compound & space group & system & method & remark & result \\
\hline
GeBiInTe4 & - & sheet, -1% biaxial strain in its plane & PBE0 & doubtful & conduction band minimum below the vacuum level 4.13 eV \\
Mn4 Se1 Te3 & R-3m & under uniaxial strain of +1.5% in the [0001] direction & MACE-MPA-0 (machine-learned potential) & - & strain energy 0.945 meV/atom; σ (uniaxial, tension positive) 0.875 GPa \\
Mg1 Pb1 S1 Se1 & P3m1 & lattice fixed to that of MgCdSSe & GGA-PBEsol & without LO-TO splitting & ω_max(Γ) 402 cm-1 \\
NbWIr6 & P-6m2 & +2% uniaxial strain along [0001] & optB86b-vdW & - & electronic density of states near the Fermi level (within about 0.2 eV) 0.477 states/eV per atom \\
Na1 Nb1 O3 & Amm2 & under uniaxial strain of -2% in the [010] direction & PET-OMat-S (machine-learned potential) & - & strain energy 2.735 meV/atom; σ (uniaxial, tension positive) -3.343 GPa \\
Ge2 Si2 Ti3 V1 & Pmmm & - & PET-MAD-S 1.6 (machine-learned potential) & - & lowest Γ-point phonon frequency excluding acoustic modes (imaginary reported as negative) -40.17 cm-1 \\
Ag2 P1 S4 Tl1 & I-42m & - & PET-OMat-S (machine-learned potential) & - & cell volume per atom 23.5 Å^3/atom \\
C2 Ge1 Si1 & Pmm2 & - & GGA-PBE & - & theoretical band-gap energy 0.00 eV \\
Nb1 O10 Ta2 V1 & Pm & (001)-plane biaxial strain: -2.4% & PET-OMat-S (machine-learned potential) & - & cell volume per atom 13.5 Å^3/atom \\
Co2 Cu1 Ni1 & P-6m2 & - & GGA-PBE & - & formation energy from the elements 0.07 eV atom⁻¹ \\
TaSiC2 & R3m & -1.6% uniaxial strain along [1-100] & r2SCAN meta-GGA & - & unit cell dimension a 3.168 Å; c lattice constant 16.64 Å; mass per unit volume 7.946 g cm⁻³; mean NN distance 1.949 Å; minimum distance from Ta to its nearest neighbors 2.040 Å; longest Ta bond length in the first coordination shell 2.177 Å \\
Li2ZrMoO4 & P-6m2 & +1.5% biaxial strain in the (0001) plane & GGA-PBEsol & doubtful & ε_⊥ (normal to the (0001) plane) -0.725 % \\
WAs2 & I4/mmm & - & MS2 & - & formation energy from the elements 0.18 eV atom⁻¹ \\
Ag2HgSiO4 & Pc & +1.6% uniaxial strain along [010] & HSE06 hybrid DFT & - & theoretical band-gap energy 1.06 eV \\
Mo1 S3 Se1 Sn1 & Pm & - & DFT-LDA & - & electronic density of states near the Fermi level (within about 0.2 eV) 0.344 states/eV per atom \\
K1 Ni3 Sn3 & Pmmn & - & GGA-PBE & - & largest local magnetic moment (spin contribution) 0.000 Bohr magnetons \\
spinel ZnIn2O4 & Fd-3m & - & revPBE & - & theoretical band-gap energy 1.26 eV \\
MgCdSn2O6 & R3 & +3% biaxial strain in the (0001) plane & GGA-PBE & - & strain energy 20.67 meV/atom; avg. in-plane stress (+ = tension) 8.720 GPa \\
MoWS4 & - & sheet, +3% biaxial strain in its plane & HSE06 hybrid DFT & - & theoretical minimum direct band gap 1.998 eV \\
Ag1 H8 Li3 N4 & I-4 & (001)-plane biaxial strain: -1.5% & GGA-PBEsol & - & ε_⊥ (normal to the (001) plane) 0.880 % \\
Cu2 Pt1 & C2/m & - & GGA-PBE & - & mean distance between the copper site and the 12 closest atoms 2.653 Å \\
rhombohedral V2O3 & - & strained +1.5% in shear between [0001] and [1-100] & DFT-LDA & - & net spin moment 0.42 Bohr magnetons per atom \\
Ga2 La1 O6 Y1 & P4/mmm & - & MACE-MPA-0 (machine-learned potential) & - & lowest Γ-point phonon frequency excluding acoustic modes (imaginary reported as negative) -235.7 cm-1 \\
RbH8InN4 & P4/n & -0.75% biaxial strain in the (001) plane & GGA-PBEsol & doubtful & hole effective mass (harmonic mean over directions) 3.056 m_e \\
C1 Cr2 N2 Zr1 & I4mm & (001)-plane biaxial strain: -2.4% & WC & - & electronic density of states near the Fermi level (within about 0.2 eV) 0.547 states/eV per atom; spin polarisation near the Fermi level 46.84 %; largest local magnetic moment (spin contribution) 2.499 Bohr magnetons \\
ZrNbCN & P4/mmm & - & SevenNet-l3i5 (machine-learned potential) & - & formation energy from the elements -1.11 eV atom⁻¹ \\
C1 Hf2 N1 & P4/mmm & (001)-plane biaxial strain: -0.8% & PET-MAD-S 1.6 (machine-learned potential) & without LO-TO splitting & ω_max(Γ) 530 cm-1 \\
MnBi2Se2Te2 & R3m & +2% biaxial strain in the (0001) plane & rev-vdW-DF2 & - & cell volume per atom 29.2 Å^3/atom \\
Cl1 Cs1 I1 K1 & P4/mmm & - & HSE06 hybrid DFT & - & theoretical minimum direct band gap 5.058 eV \\
Co1 Ni1 Si4 & P4/mmm & under uniaxial strain of -1.5% in the [001] direction & GGA-PBE & - & electronic density of states near the Fermi level (within about 0.2 eV) 0.188 states/eV per atom \\
C1 Ge2 Sn1 V2 & I-4m2 & lattice fixed to that of SnSi2CGe2 & r2SCAN meta-GGA & - & electronic density of states near the Fermi level (within about 0.2 eV) 0.759 states/eV per atom \\
hexagonal FeGe & P6/mmm & FM state & GGA-PBEsol & - & formation energy from the elements -0.18 eV atom⁻¹ \\